bare α-Al2O3(0001), F atom (bonded to C, and to Al of the surface) of intact adsorbed CH2F2, coverage 0.73 per nm² / r²SCAN+rVV10 / bond length d(F-C) 1.47 Å / adsorbate–substrate bond distance d(F–Al) 1.91 Å / perpendicular height above the outermost heavy atom of the adsorbate-free substrate 2.1 Å